Simulation summary

Q: What does DFT (PBEsol) give for monoclinic Ti4TaSiGe6 (P2) (remark: doubtful: the cell and its end members may not have kept one structure)?
A: The energy of mixing from Ti2SiGe3 and Ti2TaGe3 in the P2/c structure is -10.76 meV/atom.